DFT results

crystal & symmetry & system & theory & result \\
\hline
W$_{3}$Se$_{2}$Te$_{4}$ & P$\bar{6}$m2, hexagonal & -2.4% uniaxial strain along [0001] & LDA & total energy per atom referenced to zero strain 2.305 meV/atom; axial stress under uniaxial loading (tensile positive) -1.269 GPa \\
MgAl$_{2}$O$_{4}$ spinel & - & -1% biaxial strain in the (110) plane & PBEsol & total energy per atom referenced to zero strain 2.537 meV/atom; direction-averaged in-plane stress σ$_{ip}$ (positive for tension) -4.002 GPa \\
SiO$_{2}$ & C2, monoclinic & -1.6% biaxial strain in the (010) plane & r2SCAN & total energy per atom referenced to zero strain 1.969 meV/atom; direction-averaged in-plane stress σ$_{ip}$ (positive for tension) -1.316 GPa \\
AgCNS & C2/c, monoclinic & +4.5% shear strain between [010] and [100] & PBEsol & total energy per atom referenced to zero strain 1.888 meV/atom; τ$_{shear}$ 0.770 GPa \\
LiSrZnF6 & P312 & +1.5% biaxial strain in the (0001) plane, other dimensions held & MACE-MPA-0 (machine-learned potential) & total energy per atom referenced to zero strain 1.922 meV/atom; direction-averaged in-plane stress σ$_{ip}$ (positive for tension) 1.408 GPa \\
wurtzite SiC & - & -1.2% uniaxial strain along [1-100] & rSCAN & total energy per atom referenced to zero strain 2.453 meV/atom; axial stress under uniaxial loading (tensile positive) -6.275 GPa \\
zinc-blende BP & F$\bar{4}$3m, cubic & +4.5% shear strain between [110] and [001] & GFN1-xTB (tight binding) & total energy per atom referenced to zero strain 12.01 meV/atom; τ$_{shear}$ 7.143 GPa \\
CdI2-type HfS$_{2}$ & - & +3% uniaxial strain along [1-100] & LDA & total energy per atom referenced to zero strain 7.819 meV/atom; axial stress under uniaxial loading (tensile positive) 4.171 GPa \\